At the r2SCAN level, monoclinic silver(I) carbonate shows an average on-site force constant of Ag of 88 N/m, an average on-site force constant of C of 815 N/m and an average on-site force constant of O of 372 N/m. According to r2SCAN, MgV2O6 (magnesium metavanadate) [C2/m] has an average on-site force constant of Mg of 114 N/m, an average on-site force constant of V of 705 N/m and an average on-site force constant of O of 267 N/m. According to r²SCAN+rVV10, BiBr3 (bismuth tribromide) [C2/m] has an average on-site force constant of Bi of 113 N/m and an average on-site force constant of Br of 52 N/m. According to r²SCAN+rVV10, MgAl2Cl8 [C2/c] has an average on-site force constant of Mg of 90 N/m, an average on-site force constant of Al of 265 N/m and an average on-site force constant of Cl of 101 N/m. According to r2SCAN, B6Co20Ti3 [Fm-3m] has an average on-site force constant of Ti of 146 N/m, an average on-site force constant of Co of 205 N/m and an average on-site force constant of B of 172 N/m. According to r²SCAN+U, MnO5Ti2 [C2/c] has an average on-site force constant of Mn of 139 N/m, an average on-site force constant of Ti of 349 N/m and an average on-site force constant of O of 198 N/m. At the r2SCAN level, LiN4ReSr2 [P2_1/m] shows an average on-site force constant of Li of 68 N/m, an average on-site force constant of Sr of 110 N/m, an average on-site force constant of Re of 958 N/m and an average on-site force constant of N of 258 N/m. At the r2SCAN level, CaSmCuO3Cl [P4/nmm] shows an average on-site force constant of Ca of 87 N/m, an average on-site force constant of Sm of 233 N/m, an average on-site force constant of Cu of 226 N/m, an average on-site force constant of O of 161 N/m and an average on-site force constant of Cl of 54 N/m. According to r2SCAN, EuFe4Sb12 [Im-3] has an average on-site force constant of Eu of 44 N/m, an average on-site force constant of Fe of 182 N/m and an average on-site force constant of Sb of 119 N/m. According to r²SCAN+rVV10, In2Rb4S5 [P-1] has an average on-site force constant of Rb of 29 N/m, an average on-site force constant of In of 172 N/m and an average on-site force constant of S of 96 N/m. At the r2SCAN level, As2InO8Y [I-4m2] shows an average on-site force constant of Y of 267 N/m, an average on-site force constant of In of 178 N/m, an average on-site force constant of As of 787 N/m and an average on-site force constant of O of 267 N/m. According to r²SCAN+rVV10, InGaSeS2 [Cmc21] has an average on-site force constant of In of 122 N/m, an average on-site force constant of Ga of 175 N/m, an average on-site force constant of Se of 128 N/m and an average on-site force constant of S of 131 N/m. At the r²SCAN+rVV10 level, α-bismuth monobromide shows an average on-site force constant of Bi of 96 N/m and an average on-site force constant of Br of 47 N/m. At the r2SCAN level, K2Pb2Ge2O7 [P-3] shows an average on-site force constant of K of 37 N/m, an average on-site force constant of Pb of 188 N/m, an average on-site force constant of Ge of 571 N/m and an average on-site force constant of O of 225 N/m. According to r²SCAN+U, O6TaV2 [Amm2] has an average on-site force constant of Ta of 402 N/m, an average on-site force constant of V of 313 N/m and an average on-site force constant of O of 214 N/m. At the r²SCAN+U level, MoO6V3 [R3] shows an average on-site force constant of V of 273 N/m, an average on-site force constant of Mo of 348 N/m and an average on-site force constant of O of 199 N/m. At the r2SCAN level, low albite (AlNaO8Si3) shows an average on-site force constant of Na of 39 N/m, an average on-site force constant of Al of 479 N/m, an average on-site force constant of Si of 784 N/m and an average on-site force constant of O of 381 N/m. According to r2SCAN, Mg7O24Si8 [C2/m] has an average on-site force constant of Mg of 180 N/m, an average on-site force constant of Si of 767 N/m and an average on-site force constant of O of 344 N/m. At the r2SCAN level, F6Mg2Sn [P-31m] shows an average on-site force constant of Mg of 202 N/m, an average on-site force constant of Sn of 88 N/m and an average on-site force constant of F of 95 N/m. According to r2SCAN, Ba3Sn2 [P4_32_12] has an average on-site force constant of Ba of 44 N/m and an average on-site force constant of Sn of 59 N/m. At the r2SCAN level, Ba3MgO9Sb2 [P6_3/mmc] shows an average on-site force constant of Ba of 94 N/m, an average on-site force constant of Mg of 136 N/m, an average on-site force constant of Sb of 624 N/m and an average on-site force constant of O of 188 N/m. At the r²SCAN+U level, O6SbScV [C2/c] shows an average on-site force constant of Sc of 177 N/m, an average on-site force constant of V of 378 N/m, an average on-site force constant of Sb of 577 N/m and an average on-site force constant of O of 222 N/m. According to r2SCAN, KLaFe(CN)6 (potassium lanthanum hexacyanoferrate(II)) [P-31c] has an average on-site force constant of K of 33 N/m, an average on-site force constant of La of 164 N/m, an average on-site force constant of Fe of 615 N/m, an average on-site force constant of C of 697 N/m and an average on-site force constant of N of 601 N/m. At the r²SCAN+rVV10 level, KLaTe2 [R-3m] shows an average on-site force constant of K of 29 N/m, an average on-site force constant of La of 94 N/m and an average on-site force constant of Te of 65 N/m.